Crystal; System; Method; Remark; ⁷¹Ga C_Q [MHz]; Quadrupole asymmetry parameter η
amorphous InGaZnO4 (cooled at 270 K/ps); "Ga atom (neighbours O at 1.81, 1.89, 2.01 and 2.15 Å; H at 1.67 Å; nearest metal Zn at 3.11 Å; 1.67 Å from the defect) at an O vacancy holding one H (charge -1; as H on metal; the missing O was bonded to 1 In and 2 Ga; nearest metals Ga at 1.7 Å, Ga at 1.8 Å, In at 2.5 Å, Ga at 3.4 Å and Zn at 3.4 Å)"; HSE06 on r2SCAN geometries; "such values missed their lab check; a learned potential made the glass; metals trap two of the electrons, and in HSE06 such forms are almost never as stable as charge +1; includes a lasting rearrangement of the glass"; -23.2; 0.17